1. RhPd8 (I4/mmm), neutral Pd vacancy (next to 11 Pd and 1 Rh), 27-atom cell, Rh-rich: PET-MAD-S 1.6 (machine-learned potential) defect formation energy 1.64 eV
2. IrRhCo2 (I-4m2), (1 0 0) facet, 3.6 Å slab: DFT (PBEsol) surface energy 2.89 J/m2
3. Ba4Ir2O9 (P-3m1), bromine incorporated on the oxygen sublattice (BrO) (5-fold site), site fraction 1/18: hybrid DFT (HSE06) density of states within about 0.4 eV of the Fermi level 0.066 states/eV per atom, spin polarisation near the Fermi level -81.77 %, net spin moment of the cell 7 μB, largest spin moment on one atom 0.993 μB
4. LaYBi (I4/mmm), (100) surface, 8.9 Å film: hybrid DFT (HSE06) calculated band gap 0.00 eV
5. potassium hexahydridosilicate (P-3m1), (11-20) facet, 7.9 Å slab: DFT (r2SCAN) surface energy 0.47 J/m2
6. Au5Sn4 (I4/m), (0 0 1) facet, 6.1 Å slab: hybrid DFT (HSE06) calculated band gap 0.00 eV
7. WCo5 (P-62m), (10-10) surface, 15.1 Å film: DFT (PBEsol) density of states within about 0.2 eV of the Fermi level 1.207 states/eV per atom, spin polarisation near the Fermi level -34.43 %, largest spin moment on one atom 1.454 μB
8. zircon-type yttrium orthovanadate, bromine incorporated on the oxygen sublattice (Br(O)), site fraction 1/24: hybrid DFT (HSE06) (remark: doubtful) calculated widest gap near the Fermi level 2.470 eV; vs measured: undoped YVO4 (I41/amd): band gap 3.7 eV (phosphor host, Eu activated)